Simulation summary

Calculations on Fe2 O19 Ti8 (space group C2/m, no. 12) with r²SCAN+U yield a magnetic moment of 0.00 μB per atom. Calculations on As1 F3 Mn1 Pt2 (space group Imma, no. 74) with r²SCAN+rVV10 yield a formation energy of -1.68 eV per atom. Calculations on a (001) slab of C1 Mo1 (space group Amm2, no. 38) with DFT-r2SCAN yield a surface energy of 3.28 J/m². Calculations on Al1 Co3 O6 (space group R3, no. 146) with DFT-HSE06 yield a computed band gap of 3.84 eV.